First-principles data

[PBE0-D3(BJ)//ωB97X-D3(BJ)] Cl-loss channel forming BFCl⁻ in DEA to gaseous BFCl₂ (remark: not checked against measurements): thermochemical threshold energy at 0 K = 3.92 eV
[optB88-vdW//r2SCAN+rVV10] a-HfO₂ (6.7 OH/nm²), reaction [C4H9S]* + Hf(MeCp)2Me(OMe) → Me* + [C4H9S]Hf(MeCp)2(OMe) (Hf(MeCp)2Me(OMe) = methoxo(methyl)bis(methylcyclopentadienyl)hafnium) at a full inhibitor layer of butanethiol (bound by BuSH + OH* → C4H9S* + H2O; 3.3 per nm²), less one molecule per cell,, surface cell area 1.19 nm² (remark: not checked against measurements; one patch of a glass that a learned potential made): transition-state energy (relative to the separated reactants) = 0.29 eV, activation barrier (from the adsorbed state) = 1.49 eV, reaction energy (from the separated reactants to the adsorbed products) = 0.22 eV, reaction energy (from the separated reactants to the separated products) = 1.58 eV